Computed values

* rhombohedral AlBiCdTe (space group R3m), Se incorporated on the Te sublattice (Se$_{Te}$), 1-in-7 replacement: DFT-PBEsol calculated gap between filled and empty levels 0.000 eV
* monoclinic S$_{4}$Sn$_{3}$Te$_{4}$Ti (space group C2), Nb incorporated on the Sn sublattice (Nb$_{Sn}$) (next to 2 S and 4 Te), 1-in-6 replacement: DFT-PBEsol substitution energy -1.43 eV
* tetragonal BaS$_{4}$SrTi (space group I4mm): hybrid DFT (HSE06) lattice constant a 4.714 Å, lattice constant c 15.35 Å, density 3.904 g/cm³, mean distance to the nearest neighbour 2.580 Å, mean distance from Ti to its 6 nearest neighbours 2.394 Å
* trigonal Ag$_{3}$CoCu$_{2}$ (space group P3m1), (11$\bar{2}$0) face, 4.1 Å thick film: DFT (r2SCAN) surface energy 1.26 J/m²
* tetragonal Nb$_{3}$Ni$_{4}$Ti (space group I4mm): DFT-PBEsol volume 13.8 Å³ per atom
* rhombohedral MoS$_{10}$W$_{4}$ (space group R3m), neutral W-site vacancy (V$_{W}$) (site 4 of 4), 45-atom supercell, elemental reference states: rVV10 formation energy 5.12 eV
* rhombohedral CdO$_{6}$SnZn$_{3}$ (space group R3m), neutral O-site vacancy (V$_{O}$) (next to 4 Zn), 33-atom supercell, elemental reference states: MACE-MPA-0 (machine-learned potential) formation energy 2.65 eV
* B2 RuTi, Li incorporated on the Ti sublattice (Li$_{Ti}$), 1-in-16 replacement: DFT-PBEsol density of states within about 0.4 eV of the Fermi level 0.337 states/eV per atom
* Ca3MgO4 (space group P4/mmm), N substituting for O (next to 6 Ca), 1 in 16: r²SCAN+SOC net spin moment of the cell 0.999 μB, largest spin moment on one atom 0.542 μB, largest orbital moment on one atom, in size 0.000 μB
* hexagonal AgAlO$_{2}$ (space group P6$_{3}$/mmc), Li incorporated on the Al sublattice (Li$_{Al}$), 1-in-8 replacement: DFT-PBEsol (remark: doubtful: the moment doesn't fit the electron count, so bands are partly filled on this k-mesh) calculated widest gap near the Fermi level 1.520 eV, calculated gap between filled and empty levels 0.000 eV; vs measured: undoped AgAlO2 (β, cristobalite type): band gap = 2.83 eV
* Mg7Y3Ru (space group P63/mmc): DFT-PBEsol density of states within about 0.4 eV of the Fermi level 0.651 states/eV per atom
* PdSn, (110)-oriented slab, around 10 angstroms thick, outermost tin swapped out for lead: DFT-PBEsol mean distance to the nearest neighbour 2.635 Å, height between the outermost atoms 9.424 Å, distance from a replaced site to the nearest atom of the rest of the film 2.760 Å
* orthorhombic AuV$_{5}$ (space group Cmmm), (100) face, 4.4 Å thick film: DFT-PBEsol work function 4.57 eV
* Mn$_{2}$Nb Laves phase, (10$\bar{1}$0) face, 12.4 Å thick film: DFT (r2SCAN) (remark: doubtful: it includes the strain energy of another functional's geometry) surface energy 3.13 J/m²
* tetragonal BrIKRb (space group P4/mmm), Se incorporated on the I sublattice (Se$_{I}$), 1-in-8 replacement: DFT (r2SCAN) calculated widest gap near the Fermi level 3.254 eV, calculated gap between filled and empty levels 0.797 eV
* monoclinic Pb$_{7}$S$_{4}$Se$_{3}$ (space group C2/m), neutral Se on the Pb site (Se$_{Pb}$) (site 4 of 4), 42-atom supercell, elemental reference states: AM05 (remark: doubtful: it includes the strain energy of another functional's geometry) formation energy 2.22 eV